Computed values

crystal	space group	method	result
CuSe2Cl	P2_1/c, No. 14	r2SCAN+rVV10	density 4.58 g/cm³; energy above competing phases -24 meV/atom; cohesive energy 3.09 eV/atom
Li2HgSnSe4	I-42m	r²SCAN	static dielectric constant 11.8
Ni5PdGaTe2	I4mm, No. 107	r²SCAN	calculated band gap 0.00 eV
TiBeB	P6_3/mmc, No. 194	r²SCAN	volume 9.7 Å³/atom
Cs2PoBr6	Fm-3m, No. 225	r2SCAN+rVV10	formation energy -1.33 eV/atom
BaHg	Pm-3m, No. 221	GGA-PBEsol	logarithmic mean energy of the phonons that couple, with spin-orbit coupling 6.1 meV; London penetration depth without defects, with spin-orbit coupling 51 nm; coherence length without defects, with spin-orbit coupling 2741 nm; product of λ and the phonons' mean square energy, with spin-orbit coupling 22 meV²
Cr2Se3 (chromium(III) selenide)	R-3c, No. 167	r2SCAN+rVV10	electron effective mass 1.38 m_e
Na2SnOTe	Immm, No. 71	r²SCAN	magnetic moment 0.00 μB/atom
Tl2ZnTe2	Ibam	HSE06	calculated band gap 0.87 eV
La2NiN2	I4/mmm, No. 139	r2SCAN+rVV10	volume 16.8 Å³/atom
SrRuH8	Pmmn	r2SCAN+rVV10	magnetic moment 0.00 μB/atom
LiPd2Al	Fm-3m, No. 225	r²SCAN	phonon-limited resistivity at 300 K along the best direction in r2SCAN 5.96 μΩ cm; ratio of the highest to the lowest resistivity by direction in r2SCAN 1; phonon-limited resistivity at 77 K by Ziman's formula 1.00 μΩ cm; rise of the phonon-limited resistivity with temperature at 300 K in r2SCAN 0.37 % per K; Drude lifetime of the electrons at 300 K in r2SCAN 15.2 fs; plasma energy in r2SCAN 7.36 eV